Computed values

With optB88-vdW//r²SCAN+rVV10, we obtain for the reaction OH* + PhCOOH → C7H5O2* + H2O (PhCOOH = benzoic acid) on a-Al2O3 with a surface OH coverage of 7.2 per nm² (A = 1.11 nm² per cell) (remark: r2SCAN+rVV10 missed its lab check on barriers; a lower path may exist; an unconfirmed saddle; one patch of a glass that a learned potential made; the slab has a lower form) a TS energy relative to separated reactants of -1.21 eV.

With r²SCAN+rVV10, we obtain for the reaction AlMe3 → AlMe2* + Me* (AlMe3 = trimethylaluminium) at a full inhibitor layer of acetic acid (bound by AcOH → C2H3O2* + ½ H2; 7.6 per nm²) on clean ruthenium (0001) surface (A = 1.57 nm² per cell) (remark: not checked against measurements; from a constrained structure, not a true saddle; the inhibitors move aside, over an unknown barrier) a TS energy relative to separated reactants of 2.44 eV and an activation energy from the adsorbed state of 3.27 eV.

Calculations on the reaction Si2Cl6 → Si(SiCl3)Cl2* + Cl* at a full inhibitor layer of butanethiol (bound by BuSH → C4H9S* + ½ H2; 6.1 per nm²), less one molecule per cell, on clean copper (111) surface (A = 1.48 nm² per cell) with optB88-vdW//r²SCAN+rVV10 (remark: not checked against measurements) yield a TS energy relative to separated reactants of 0.71 eV, an activation energy from the adsorbed state of 1.52 eV and a ΔE‡ shift of the TS level by the inhibitor (inhibited − uninhibited, best site on each) of 0.57 eV.

With HSE06-D3(BJ)//r²SCAN+rVV10, we obtain for the reaction O-H* + MoF6 → O-MoF5* + HF at a full inhibitor layer of acetic acid (bound by AcOH + OH* → C2H3O2* + H2O; 3.4 per nm²), less one molecule per cell, on a-SiO2 with a surface OH coverage of 4.1 per nm² (A = 1.45 nm² per cell) (remark: not checked against measurements; one patch of a glass that a learned potential made; the slab has a lower form) a TS energy relative to separated reactants of 0.57 eV, an activation energy from the adsorbed state of 0.81 eV, a ΔE_rxn (separated reactants → adsorbed products) of -0.62 eV and an energy of the separated products relative to the separated reactants of -0.22 eV.

With HSE06-D3(BJ)//r²SCAN+rVV10, we obtain for the reaction O-[C3H9Si]* + Hf(NMe2)4 → O-Hf(NMe2)3* + [C3H9Si]NMe2 (Hf(NMe2)4 = tetrakis(dimethylamido)hafnium) at a full inhibitor layer of (dimethylamino)trimethylsilane (bound by SiMe3(NMe2) + H* → SiC3H9* + C2H7N; 2.5 per nm²), less one molecule per cell, on a-HfO2 with a surface OH coverage of 6.7 per nm² (A = 1.19 nm² per cell) (remark: not checked against measurements; from a constrained structure, not a true saddle; one patch of a glass that a learned potential made; other bonds change too) a TS energy relative to separated reactants of 0.51 eV and an activation energy from the adsorbed state of 1.76 eV.

Calculations on the reaction [C5H7O2]* + Ru(EtCp)(NC4H4) → EtCp* + [C5H7O2]Ru(NC4H4) (Ru(EtCp)(NC4H4) = (ethylcyclopentadienyl)(pyrrolyl)ruthenium) at a full inhibitor layer of acetylacetone (enol) (bound by Hacac + NH2* → C5H7O2* + NH3; 3.4 per nm²) on amorphous Si3N4 with 4.3×10¹⁴ cm⁻² NH2 and 4.3×10¹⁴ cm⁻² NH (A = 1.16 nm² per cell) with HSE06-D3(BJ)//r²SCAN+rVV10 (remark: not checked against measurements; from a constrained structure, not a true saddle; its edge-sharing tetrahedra may be unusually reactive; one patch of a glass that a learned potential made; the slab has a lower form) yield a TS energy relative to separated reactants of 7.18 eV and an activation energy from the adsorbed state of 7.92 eV.

With optB88-vdW//r²SCAN+rVV10, we obtain for the reaction [C4H10O3P]H* + Ru(EtCp)2 → [C4H10O3P]Ru(EtCp)* + EtCpH (Ru(EtCp)2 = bis(ethylcyclopentadienyl)ruthenium) at a full inhibitor layer of butylphosphonic acid (bound by BuPO3H2 → PC4H10O3* + ½ H2; 5.4 per nm²) on bare W(110) (1.48 nm² cell) (remark: not checked against measurements; from a constrained structure, not a true saddle) a TS energy relative to separated reactants of 6.45 eV and an activation energy from the adsorbed state of 7.20 eV.

Calculations on the reaction Cl* + Ge2H6 → H* + GeH2(GeH3)Cl on Si0.5Ge0.5(100)-2×1 surface with one chlorine atom bonded to each end of every dimer (A = 1.22 nm² per cell) with ωB97M-V//r²SCAN+rVV10 with a CCSD(T) cluster correction (remark: r2SCAN+rVV10 missed its lab check on barriers; a lower path may exist; one random arrangement of the alloy) yield a TS energy relative to separated reactants of 1.26 eV.

Calculations on the reaction [C2H6N]* + Ru(dmbd)(CO)3 → [C2H6N]Ru(dmbd)(CO)2* + CO (Ru(dmbd)(CO)3 = tricarbonyl(2,3-dimethylbutadiene)ruthenium) at a full inhibitor layer of bis(dimethylamino)dimethylsilane (bound by SiMe2(NMe2)2 → SiC4H12N* + C2H6N*; 1.1 per nm²), less one molecule per cell, on bare TiN(100) surface (A = 1.78 nm² per cell) with r²SCAN+rVV10 (remark: not checked against measurements; a lower path may exist; from a constrained structure, not a true saddle) yield a TS energy relative to separated reactants of 1.42 eV and an activation energy from the adsorbed state of 3.11 eV.